crystal, symmetry, functional, "undoped conductivity over relaxation time (a, 900 K) [×10¹⁸ per Ω m s]", "undoped conductivity over relaxation time (c, 900 K) [×10¹⁸ per Ω m s]"
Ba6AsP3, R3, HSE06 with spin–orbit coupling, 0.0016, 0.0025